Calculations on MoAg (Cmmm, orthorhombic) (ε_[001] = -1%, uniaxial) with DFT-PBEsol yield an a of 3.745 Å, a b-axis length of 3.739 Å, a c of 4.458 Å, a D_calc of 10.84 g/cm3, an average nearest-neighbor distance ⟨dNN⟩ of 2.646 Å and a shortest center-to-vertex distance in the Ag coordination polyhedron of 2.646 Å. With DFT-PBEsol, we obtain for Nb3As (Pm-3n) an a of 5.083 Å, a D_calc of 8.945 g/cm3, an average nearest-neighbor distance ⟨dNN⟩ of 2.616 Å, a shortest center-to-vertex distance in the As coordination polyhedron of 2.841 Å and a maximum distance from As to its first-shell neighbors of 2.841 Å. With DFT-PBEsol, we obtain for wurtzite CdS (P63mc) an a of 4.130 Å, a c of 6.721 Å, a D_calc of 4.833 g/cm3, an average nearest-neighbor distance ⟨dNN⟩ of 2.525 Å, a shortest center-to-vertex distance in the Cd coordination polyhedron of 2.525 Å and a maximum distance from Cd to its first-shell neighbors of 2.530 Å. Measurements on CdS (P63mc) find a = 4.135 Å (300 K) and a density of 4.8 g/cm³ (Ag-activated scintillator). With DFT-PBEsol, we obtain for Nd2O3 (P-3m1, trigonal) ((0001) in-plane biaxial strain of +1%) an a of 3.790 Å, a c of 5.848 Å, a D_calc of 7.679 g/cm3, an average nearest-neighbor distance ⟨dNN⟩ of 2.345 Å, a shortest center-to-vertex distance in the O coordination polyhedron of 2.278 Å and a maximum distance from O to its first-shell neighbors of 2.613 Å. When unstrained Nd2O3 (La2O3 type, P-3m1) is measured, a = 3.832, c = 6.003 Å. When unstrained Nd2O3 (hexagonal, P-3m1) is measured, the density is 7.24 g/cm³ (298 K). With rev-vdW-DF2, we obtain for Cr2PBr2I (Pmm2) an a of 3.658 Å, a b-axis length of 5.363 Å, a c of 7.466 Å, a D_calc of 4.780 g/cm3, an average nearest-neighbor distance ⟨dNN⟩ of 2.492 Å and a shortest center-to-vertex distance in the P coordination polyhedron of 2.336 Å. With DFT-PBEsol, we obtain for Tl2BiSbSe4 (C2/m, monoclinic) ((010) in-plane biaxial strain of -1%) an a of 14.79 Å, a b-axis length of 4.227 Å, a c of 7.197 Å, a D_calc of 7.891 g/cm3, an average nearest-neighbor distance ⟨dNN⟩ of 2.949 Å and a shortest center-to-vertex distance in the Se coordination polyhedron of 2.868 Å. With DFT-PBEsol, we obtain for Pb2ZrTiO6 (P4mm, tetragonal) an a of 5.628 Å, a c of 4.271 Å, a D_calc of 7.971 g/cm3 and an average nearest-neighbor distance ⟨dNN⟩ of 2.035 Å. Calculations on NaTl2NiF6 (Fm-3m) with PBE+U yield an a of 8.408 Å. With DFT-PBEsol, we obtain for Eu3O2S (P-3m1) an a of 3.668 Å, a c of 9.102 Å, a D_calc of 8.141 g/cm3 and an average nearest-neighbor distance ⟨dNN⟩ of 2.568 Å. With DFT-r2SCAN, we obtain for scheelite-type AgTcO4 (ε_[001] = +1%, uniaxial) an a of 5.270 Å, a c of 11.71 Å, a D_calc of 5.510 g/cm3, an average nearest-neighbor distance ⟨dNN⟩ of 1.857 Å, a shortest center-to-vertex distance in the Ag coordination polyhedron of 2.516 Å and a maximum distance from Ag to its first-shell neighbors of 2.561 Å. Measurements on unstrained AgTcO4 (scheelite, I41/a) find a = 5.319, c = 11.875 Å (X-ray diffraction). Calculations on BaSrTiRuO6 (P4mm) with DFT-PBE yield an a of 3.972 Å, a c of 8.044 Å, a D_calc of 6.149 g/cm3, an average nearest-neighbor distance ⟨dNN⟩ of 2.137 Å, a shortest center-to-vertex distance in the O coordination polyhedron of 1.914 Å and a maximum distance from O to its first-shell neighbors of 2.059 Å. With PBE+U, we obtain for RbZnFeF6 (Imma, orthorhombic) an a of 7.320 Å, a b-axis length of 7.522 Å and a c of 10.60 Å. Calculations on Sr2Fe3Au6 (R-3c) with DFT-PBE yield an a of 8.459 Å and a c of 21.74 Å. Calculations on Mn3Co3Pt2 (P4mm, tetragonal) (ε_[110] = +2.4%, uniaxial) with DFT-PBE (remark: not the ground state) yield an a of 3.847 Å, a c of 7.284 Å, a D_calc of 11.27 g/cm3, an average nearest-neighbor distance ⟨dNN⟩ of 2.574 Å, a shortest center-to-vertex distance in the Mn coordination polyhedron of 2.574 Å and a maximum distance from Mn to its first-shell neighbors of 2.818 Å. Calculations on Sn5Ge4Si (Cm) (+1% uniaxial strain along [010]) with DFT-r2SCAN yield an a of 14.26 Å, a b-axis length of 4.349 Å, a c of 10.52 Å, a D_calc of 5.329 g/cm3, an average nearest-neighbor distance ⟨dNN⟩ of 2.550 Å and a shortest center-to-vertex distance in the Sn coordination polyhedron of 2.621 Å. With DFT-PBE, we obtain for Ga6AlInP8 (Pm) (+1.6% uniaxial strain along [010]) an a of 6.774 Å, a b-axis length of 3.996 Å, a c of 13.03 Å, a D_calc of 3.866 g/cm3, an average nearest-neighbor distance ⟨dNN⟩ of 2.390 Å and a shortest center-to-vertex distance in the In coordination polyhedron of 2.513 Å. Calculations on CuNi3In2 (P-6m2) (-0.5% biaxial strain in the (0001) plane) with DFT-PBEsol yield an a of 5.060 Å, a c of 4.135 Å, a D_calc of 8.499 g/cm3, an average nearest-neighbor distance ⟨dNN⟩ of 2.481 Å, a shortest center-to-vertex distance in the In coordination polyhedron of 2.531 Å and a maximum distance from In to its first-shell neighbors of 2.565 Å. With DFT-PBEsol, we obtain for Ti3Co3Ge2Si (P-6, hexagonal) ((0001) in-plane biaxial strain of +2%) an a of 6.154 Å, a c of 3.647 Å, a D_calc of 6.855 g/cm3, an average nearest-neighbor distance ⟨dNN⟩ of 2.415 Å, a shortest center-to-vertex distance in the Si coordination polyhedron of 2.322 Å and a maximum distance from Si to its first-shell neighbors of 2.558 Å. Calculations on 24R-SiC (R3m) (-0.5% biaxial strain in the (0001) plane) with DFT-PBEsol yield an a of 3.066 Å, a c of 60.51 Å, a D_calc of 3.245 g/cm3, an average nearest-neighbor distance ⟨dNN⟩ of 1.879 Å, a shortest center-to-vertex distance in the C coordination polyhedron of 1.879 Å and a maximum distance from C to its first-shell neighbors of 1.893 Å. In experiments on unstrained SiC (21R, R3m), a = 3.08, c = 52.89 Å. In experiments on unstrained SiC (6H, P63mc), the density is 3.21 g/cm³ (calculated from cell, X-ray). With DFT (LDA), we obtain for TaWCo6 (P-6m2, hexagonal) ((0001) in-plane biaxial strain of -0.75%) an a of 4.995 Å, a c of 4.055 Å, a D_calc of 13.62 g/cm3, an average nearest-neighbor distance ⟨dNN⟩ of 2.417 Å, a shortest center-to-vertex distance in the W coordination polyhedron of 2.499 Å and a maximum distance from W to its first-shell neighbors of 2.517 Å. With DFT-PBE, we obtain for ZrHfO4 (P-4m2) (+3.6% uniaxial strain along [110]) an a of 3.655 Å, a c of 5.238 Å, a D_calc of 7.927 g/cm3, an average nearest-neighbor distance ⟨dNN⟩ of 2.083 Å, a shortest center-to-vertex distance in the Zr coordination polyhedron of 2.088 Å and a maximum distance from Zr to its first-shell neighbors of 2.088 Å. Calculations on C14 TiMn2 ((0001) in-plane biaxial strain of -1.2%) with DFT-PBE yield an a of 4.680 Å, a c of 7.920 Å, a D_calc of 6.975 g/cm3, an average nearest-neighbor distance ⟨dNN⟩ of 2.452 Å, a shortest center-to-vertex distance in the Mn coordination polyhedron of 2.265 Å and a maximum distance from Mn to its first-shell neighbors of 2.422 Å. As measured, unstrained TiMn2 (MgZn2 type (C14), P63/mmc) has a = 4.81, c = 7.88 Å. Calculations on Ta2N (P-3m1, trigonal) with DFT-PBEsol yield an a of 3.082 Å, a c of 4.821 Å, a D_calc of 15.74 g/cm3, an average nearest-neighbor distance ⟨dNN⟩ of 2.160 Å, a shortest center-to-vertex distance in the Ta coordination polyhedron of 2.160 Å and a maximum distance from Ta to its first-shell neighbors of 2.160 Å. In the lab, it shows a = 3.048, c = 4.918 Å (Mo2C type, pseudohexagonal). In the lab, Ta2N (P63/mmc) shows a density of 15.6 g/cm³ (300 K, bulk material). Calculations on Sn3ZnO4 (P4mm, tetragonal) with PBE+D3(BJ) yield an a of 3.871 Å, a c of 9.184 Å, a D_calc of 5.859 g/cm3 and an average nearest-neighbor distance ⟨dNN⟩ of 2.157 Å.